Calculated properties

We ran DFT (PBEsol) on a (010)-oriented film of TaW3 (film thickness ~9 Å, {110}-oriented with respect to the parent cubic axes, Nb in place of the outermost Ta) and found that its WF is 4.69 eV.
When a neutral In antisite on the Au site (In_Au) (site 4 of 4) in tetragonal Au9CuIn2 (space group P4/mmm) (24-atom simulation cell) is calculated with r2SCAN+SOC (remark: doubtful), the density of states within about 0.4 eV of the Fermi energy is 0.329 states/eV per atom.
When W substituting for Ti (site 3 of 3) in Ti5RhPd4 (space group P4/mmm) (1 in 20) is calculated with PET-OMat-S (machine-learned potential), the substitutional energy is 1.49 eV.
When a substitutional vanadium impurity at the Si site (site 2 of 4) in triclinic silica (SiO2) (space group P1) (1/16 substitution) is calculated with LDA+U, the total spin magnetic moment of the cell is 1 Bohr magnetons and the maximum site-projected spin moment is 0.944 Bohr magnetons.
We ran HSE06 hybrid DFT on the (110) surface plane of tetragonal Ta3Ni2 (space group I4/mmm) (d_slab = 6.7 Å) and found that its calculated band gap is 0.00 eV.
We ran r2SCAN meta-GGA on the (11-20) surface of NiB4 (space group R-3m) (8.7 Å film) and found that its calculated band gap is 0.00 eV.
When a neutral native Sr interstitial (Sr_i) in cubic Cs2SrCdCl6 (space group Fm-3m) (30-atom host supercell, chemical potentials taken from the elemental phases) is calculated with DFT (PBEsol), the E_f is 1.99 eV.
We ran r2SCAN+D3(BJ) on SiS2 (space group C2/c) and found that its isotropic shear modulus μ (Hill approximation) is 8.28 GPa, its Hill Young's modulus EH is 21.41 GPa and its ν (Hill average) is 0.293.
When a neutral Y vacancy (next to 1 Ga, 3 Se and 2 Te) in Y4GaTeSe2 (space group P2/m) (32-atom cell) is calculated with vdW-DF3-opt2, the density of states within about 0.4 eV of the Fermi energy is 0.394 states/eV per atom.
When the (110) surface of Cs2InCrI6 (space group Fm-3m) (16.6 Å film) is calculated with r2SCAN meta-GGA (remark: not the ground state), the γ_surf is 0.14 J m⁻².
When Hf substituting for Y in beta-Y2Si2O7 (space group C2/m) (1 in 6) is calculated with rSCAN (remark: doubtful: it includes the strain energy of another functional's geometry), the substitutional energy is 2.73 eV.
When tetragonal TiNb2Mo5 (space group I4/mmm) is calculated with SG4, the density of states within about 0.4 eV of the Fermi energy is 0.808 states/eV per atom.